First-principles data

PET-OMat-S (machine-learned potential) gives substitutional Ga on the Al site in AlIn2 (space group C2/c) (1 in 8) a ΔE_sub of -0.21 eV. r2SCAN predicts that substitutional Zn on the vanadium site in D022 Al3V (1 in 9) has a ΔE_sub of 2.45 eV. PBEsol gives Ga substituting for Sn in LaRhSn (space group P31m) (1 in 9) a ΔE_sub of 0.42 eV. mBEEF predicts that substitutional Ru on the Ir site (4-fold site) in Ga4Ir3PdY2 (space group C222) (1 in 9) (remark: doubtful: it includes the strain energy of another functional's geometry) has a ΔE_sub of 0.54 eV.